amorphous hydrogenated silicon carbonitride (a-SiCN:H) containing 39 at.% hydrogen (Si36N22C28H54 model), reaction Si-CH3 + HF → Si-F + CH4 of one molecule with one Si-CH3 bond, attack on Si bonded to 3 N and 1 C, cleaving one typical 1.86 Å bond to C that carries 3 H and 1 Si, at 109°, 112° and 113° to that bond by PBE0-D3(BJ) on r2SCAN+rVV10 geometries (remark: not checked against measurements; the glass is a bond-switching model) -> initial-state energy (molecule next to the bond) referenced to the free gas and the bare glass -0.44 eV
Si27C18O45H54 supercell representing low-k OSG (SiCOH) with 2 terminal methyls per 3 Si, reaction Si-O + CH3OH → Si-OCH3 + H-O of one molecule with one Si-O bond, for cleavage of one 1.63 Å bond selected for a low transition-state energy, where the attacked Si has 4 O neighbors and the departing O has 2 Si neighbors, with an Si–O–Si angle of 134° by r2SCAN on r2SCAN+rVV10 geometries (remark: not checked against measurements; the glass is a bond-switching model) -> initial-state energy (molecule next to the bond) referenced to the free gas and the bare glass -0.22 eV
amorphous SiC:H dielectric whose H atomic fraction is 42% (represented by Si40C44H60), reaction Si-H + H2 → Si-H + H2 of one molecule with one Si-H bond, one site selected for low final-state energy, d(Si–H) = 1.5 Å, attacked Si with 1 H and 3 C neighbors, leaving H with 1 Si by PBE0-D3(BJ) on r2SCAN+rVV10 geometries (remark: not checked against measurements; the glass is a bond-switching model) -> initial-state energy (molecule next to the bond) referenced to the free gas and the bare glass -0.11 eV
hydrogenated amorphous silicon nitride (SiN:H) with 20% H (modelled as Si44N62H26), reaction Si-N + H2 → Si-H + H-N of one molecule with one Si-N bond, at one 1.78 Å bond picked for a low product, with the attacked Si bonded to 4 N, and the leaving N to 3 Si at angles of 124° and 124° to the bond by PBE0-D3(BJ) on r2SCAN+rVV10 geometries (remark: not checked against measurements; the glass is a bond-switching model) -> initial-state energy (molecule next to the bond) referenced to the free gas and the bare glass -0.01 eV
CH2-bridged OSG (SiCOH) with CH2 at 25% of the bridging sites (modeled as Si32C16O48H32), reaction Si-C + NH3 → Si-NH2 + H-C of one molecule with one Si-C bond, one bond chosen for a low TS, 1.86 Å long, coordination 2 O + 2 C at the attacked Si and 2 H + 2 Si at the leaving C, angles to the bond at that C 105°, 106°, 126° by r2SCAN on r2SCAN+rVV10 geometries (remark: not checked against measurements; the glass is a bond-switching model) -> initial-state energy (molecule next to the bond) referenced to the free gas and the bare glass -0.20 eV
silicon-rich hydrogenated amorphous silicon nitride (SiN:H) with 13% H (modelled as Si52N56H16), reaction Si-H + HF → Si-F + H2 of one molecule with one Si-H bond, at one 1.47 Å bond picked for a low transition state, with the attacked Si bonded to 1 H and 3 N, and the leaving H to 1 Si by r2SCAN on r2SCAN+rVV10 geometries (remark: not checked against measurements; the glass is a bond-switching model) -> initial-state energy (molecule next to the bond) referenced to the free gas and the bare glass 1.04 eV
amorphous-phase Si4O5N2, reaction Si-O + H2O → Si-OH + H-O of one molecule with one Si-O bond, a single 1.65 Å bond, picked for its low TS energy, between the attacked Si (bound to 2 O, 2 N) and the leaving O (bound to 2 Si, bond angle 91°) by r2SCAN on r2SCAN+rVV10 geometries (remark: not checked against measurements; a learned potential made the glass) -> initial-state energy (molecule next to the bond) referenced to the free gas and the bare glass -0.08 eV
amorphous Hf2Si2O5N2, reaction Si-N + NH3 → Si-NH2 + H-N of one molecule with one Si-N bond, at one 1.78 Å bond picked for a low transition state, with the attacked Si bonded to 2 O and 2 N, and the leaving N to 1 Si and 3 Hf at angles of 98°, 112° and 136° to the bond by rev-vdW-DF2 on r2SCAN+rVV10 geometries (remark: not checked against measurements; a learned potential made the glass; other bonds change too; the search is unsure in glasses with a metal) -> initial-state energy (molecule next to the bond) referenced to the free gas and the bare glass -0.40 eV
Si22C22O33H66 model of organosilicate glass (SiCOH) with a methyl-to-silicon ratio of 1, reaction Si-O + H2 → Si-H + H-O of one molecule with one Si-O bond, a single 1.63 Å bond, picked for its low TS energy, between the attacked Si (bound to 3 O, 1 C) and the leaving O (bound to 2 Si, bond angle 132°) by rev-vdW-DF2 on r2SCAN+rVV10 geometries (remark: not checked against measurements; the glass is a bond-switching model) -> initial-state energy (molecule next to the bond) referenced to the free gas and the bare glass -0.12 eV
amorphous-phase HfSiO4, reaction Hf-O + H2O → Hf-OH + H-O of one molecule with one Hf-O bond, single representative site, r(Hf–O) = 2.24 Å, 6 O on the attacked Hf, 1 Si + 2 Hf on the leaving O, angles to the bond 104°/127° by r2SCAN+rVV10 (remark: not checked against measurements; a learned potential made the glass; other bonds change too; the search is unsure in glasses with a metal) -> initial-state energy (molecule next to the bond) referenced to the free gas and the bare glass -0.89 eV
amorphous SiBCN with 8% H (modelled as Si28B24N54C8H10), reaction B-N + H2O → B-OH + H-N of one molecule with one B-N bond, at one 1.43 Å bond picked as typical, with the attacked B bonded to 3 N, and the leaving N to 3 B at angles of 111° and 123° to the bond by PBE0-D3(BJ) on r2SCAN+rVV10 geometries (remark: not checked against measurements; the glass is a bond-switching model; this glass's gap and easiest reactions may be those of defects) -> initial-state energy (molecule next to the bond) referenced to the free gas and the bare glass -0.64 eV
amorphous-phase SiO2, reaction Si-O + CH3OH → Si-OCH3 + H-O of one molecule with one Si-O bond, scission of a representative 1.62 Å bond, with 4 O around the attacked silicon and 2 Si subtending 142° at the leaving oxygen by r2SCAN+rVV10 (remark: not checked against measurements; a learned potential made the glass) -> initial-state energy (molecule next to the bond) referenced to the free gas and the bare glass -0.58 eV
Si32P4O74 supercell representing PSG with Si/P = 8, reaction P=O + HF → P(F)-OH of one molecule with one P=O bond, at one 1.45 Å bond picked for a low product, with the attacked P bonded to 4 O, and the double bond's O to 1 P by r2SCAN+rVV10 (remark: not checked against measurements; the glass is a bond-switching model) -> initial-state energy (molecule next to the bond) referenced to the free gas and the bare glass -0.73 eV
amorphous hydrogenated silicon carbonitride (a-SiCN:H) containing 21 at.% hydrogen (Si46N32C26H28 model), reaction Si-N + HF → Si-F + H-N of one molecule with one Si-N bond, one 1.77 Å bond picked for low TS energy and forming Si–N–Si angles of 113° and 116°, with 1 H and 3 N on the attacked Si and 3 Si on the leaving N by rev-vdW-DF2 on r2SCAN+rVV10 geometries (remark: not checked against measurements; the glass is a bond-switching model; this glass's gap and easiest reactions may be those of defects) -> initial-state energy (molecule next to the bond) referenced to the free gas and the bare glass -0.42 eV
amorphous SiOCN with 11% H (modelled as Si40O40N18C10H14), reaction Si-N + H2O → Si-OH + H-N of one molecule with one Si-N bond, at one 1.75 Å bond picked for a low product, with the attacked Si bonded to 2 O and 2 N, and the leaving N to 3 Si at angles of 125° and 126° to the bond by rev-vdW-DF2 on r2SCAN+rVV10 geometries (remark: not checked against measurements; the glass is a bond-switching model) -> initial-state energy (molecule next to the bond) referenced to the free gas and the bare glass -0.66 eV
amorphous SiO2 with one OH group to six Si (modelled as Si36O75H6), reaction Si-OH + HCl → Si-Cl + H2O of one molecule with one Si-OH bond, at one 1.62 Å bond picked as typical, with the attacked Si bonded to 4 O, and the leaving O to 1 H and 1 Si at an angle of 122° to the bond by r2SCAN+rVV10 (remark: not checked against measurements; the glass is a bond-switching model) -> initial-state energy (molecule next to the bond) referenced to the free gas and the bare glass -0.40 eV
amorphous CaMgSi2O6, reaction Mg-O + H2O → Mg-OH + H-O of one molecule with one Mg-O bond, at one 2.01 Å bond picked as typical, with the attacked Mg bonded to 6 O, and the leaving O to 1 Si, 2 Mg and 1 Ca at angles of 100°, 110° and 126° to the bond by rev-vdW-DF2 on r2SCAN+rVV10 geometries (remark: not checked against measurements; a learned potential made the glass; other bonds change too; the search is unsure in glasses with a metal) -> initial-state energy (molecule next to the bond) referenced to the free gas and the bare glass 0.23 eV
amorphous Na2Si2O5, reaction Si-O + H2O → Si-OH + H-O of one molecule with one Si-O bond, at one 1.57 Å bond picked for a low transition state, with the attacked Si bonded to 4 O, and the leaving O to 1 Si and 3 Na at angles of 92°, 100° and 147° to the bond by r2SCAN+rVV10 (remark: not checked against measurements; a learned potential made the glass; other bonds change too; the search is unsure in glasses with a metal) -> initial-state energy (molecule next to the bond) referenced to the free gas and the bare glass -0.77 eV
organosilicate glass (SiCOH) with one methyl group to three Si (modelled as Si30C10O55H30), reaction Si-CH3 + HF → Si-F + CH4 of one molecule with one Si-CH3 bond, at one 1.83 Å bond picked for a low product, with the attacked Si bonded to 3 O and 1 C, and the leaving C to 3 H and 1 Si at angles of 110°, 111° and 112° to the bond by PBE0-D3(BJ) on r2SCAN+rVV10 geometries (remark: not checked against measurements; the glass is a bond-switching model) -> initial-state energy (molecule next to the bond) referenced to the free gas and the bare glass 0.02 eV